Calculated properties

Within r2SCAN+rVV10, the tetragonal TaAs(101)/trigonal Li2CeN2(10-11) interface is found to have a shortest interatomic distance across the interface of 2.01 angstrom and a potential step due to the interface dipole of 2.54 eV.
P21/m PbTi3O7(001) on R-3m RbTmS2(0001) was studied in r2SCAN+rVV10 with HSE06 band edges (remark: 4f levels left out), where its valence band discontinuity ΔEv (positive if higher in PbTi3O7) equals 0.506 eV and its conduction band discontinuity ΔEc (positive if higher in PbTi3O7) equals 0.610 eV.
Within r2SCAN+rVV10, the C15 NdPt2(100)/tetragonal Cu2ZnGeS4(001) interface is found to have a shortest interatomic distance across the interface of 2.48 angstrom and a potential step due to the interface dipole of -1.25 eV.
Within r2SCAN+rVV10, the X1-La2SiO5(10-1)/tetragonal Cs2HgO2(110) interface is found to have a work of separation W_sep of 0.680 J/m², a shortest interatomic distance across the interface of 2.31 angstrom and a potential step due to the interface dipole of 1.58 eV.
the tetragonal Pd4S(001)/monoclinic HfZrO4(001) [ferroelectric hafnia (100)] interface was studied in r2SCAN+rVV10 (remark: this method failed a lab check: work of separation), where its work of separation W_sep equals 1.39 J/m².
4H-SiC covered by a-Al0.6Hf0.4O1.03N0.44 was studied in r2SCAN with hybrid band edges (remark: a learned potential made the glass), where its valence band offset (barrier for holes) equals 1.25 eV.
Within r2SCAN+rVV10 with HSE06 band edges, the cubic La2O3(110)/cubic SrSe(100) heterointerface is found to have a valence band discontinuity ΔEv (positive if higher in La2O3) of -1.46 eV and a conduction band discontinuity ΔEc (positive if higher in La2O3) of 0.512 eV.
the tetragonal AlInP2(112) [zincblende (110)]/rhombohedral MnTiO3(01-12) interface was studied in r2SCAN+rVV10, where its work of separation W_sep equals 1.01 J/m², its shortest interatomic distance across the interface equals 1.74 angstrom and its potential step due to the interface dipole equals 1.17 eV.
fcc Au(100) on top of cubic KZnF3(100) was studied in r2SCAN+rVV10 with HSE06 band edges (remark: this method failed a lab check: a barrier's change between two metals on one substrate), where its n-type Schottky barrier equals 3.17 eV and its p-type Schottky barrier equals 3.21 eV.
hexagonal C(0001) on top of tetragonal GeO2(110), fit 3 was studied in r2SCAN+rVV10 with HSE06 band edges (remark: this method failed a lab check: a barrier's change between two metals on one substrate), where its n-type Schottky barrier equals 0.157 eV and its p-type Schottky barrier equals 3.59 eV.
Within r2SCAN, the (014) surface of Mn4FeCo3 [Immm] is found to have an E_surf of 2.3 J/m².
the tetragonal PbTiO3(100)/cubic Si(111) heterointerface, fit 3 was studied in r2SCAN+rVV10 with HSE06 band edges, where its valence band discontinuity ΔEv (positive if higher in PbTiO3) equals -1.85 eV and its conduction band discontinuity ΔEc (positive if higher in PbTiO3) equals -0.106 eV.
Fm-3m Li2Te(111) on R-3c Al2O3(01-12), fit 2 was studied in r2SCAN+rVV10 with HSE06 band edges, where its valence band discontinuity ΔEv (positive if higher in Li2Te) equals 3.45 eV and its conduction band discontinuity ΔEc (positive if higher in Li2Te) equals -1.83 eV.
Within HSE06+SOC, the In0.375Al0.4375Ga0.1875As0.3125Sb0.6875/Al0.625Ga0.375As0.375Sb0.625 interface (substrate: InAs0.375P0.625(001)) is found to have a valence band discontinuity ΔEv (positive if higher in In0.375Al0.4375Ga0.1875As0.3125Sb0.6875) of 0.276 eV and a calculated energy gap of In0.375Al0.4375Ga0.1875As0.3125Sb0.6875 of 0.911 eV.
F-43m AlP(111)B on Pnma YCuS2(001), fit 2 was studied in r2SCAN+rVV10, where its shortest interatomic distance across the interface equals 2.26 angstrom.
the cubic BAs(110)/cubic GeTe(110) heterointerface was studied in r2SCAN+rVV10 with HSE06 band edges, where its valence band discontinuity ΔEv (positive if higher in BAs) equals -0.480 eV and its conduction band discontinuity ΔEc (positive if higher in BAs) equals 0.993 eV.
Within r2SCAN+rVV10, P4/nmm SnO(001) on Pnma CaMnO3(010) is found to have a work of separation W_sep of 0.899 J/m², a shortest interatomic distance across the interface of 2.65 angstrom and a potential step due to the interface dipole of -2.37 eV.
Within r2SCAN, MoSi2-type FeAl2 [I4/mmm] is found to have a maximum on-site magnetic moment of 0.91 μ_B, a magnetization of 0.00 T, an absolute value of the spin polarization at EF of 0.00 % and an energy change from FM to the most stable non-FM ordering of -18 meV per magnetic atom.
Within r2SCAN+rVV10, the perovskite PrScO3(100)/cubic AlP(110) interface is found to have a work of separation W_sep of 2.02 J/m², a shortest interatomic distance across the interface of 1.78 angstrom and a potential step due to the interface dipole of -1.33 eV.
Within r2SCAN, the Ti/BeTe(110) metal-semiconductor junction is found to have an interface energy per unit area of 0.121 J/m².
a solid solution of potassium in copper at a temperature of 800 K was studied in r2SCAN, where its Gibbs free energy of grain boundary segregation equals -1.80 eV, its grain boundary segregation energy for the lowest-energy site equals -1.99 eV and its change in crystal volume due to one solute atom equals 16.7 Å^3.
Within r2SCAN+rVV10, the InSe(0001) (P63/mmc)/trigonal Te(10-10) interface is found to have a work of separation W_sep of 0.230 J/m², a shortest interatomic distance across the interface of 3.49 angstrom and a potential step due to the interface dipole of 0.0333 eV.
the hexagonal InN(0001)A/cubic HfO2(111) interface was studied in r2SCAN+rVV10, where its work of separation W_sep equals 0.954 J/m², its shortest interatomic distance across the interface equals 1.49 angstrom and its potential step due to the interface dipole equals 0.689 eV.
the rhombohedral CaGa2As2(10-14)/orthorhombic CsS(101) interface was studied in r2SCAN+rVV10, where its work of separation W_sep equals 0.470 J/m², its shortest interatomic distance across the interface equals 2.44 angstrom and its potential step due to the interface dipole equals 3.06 eV.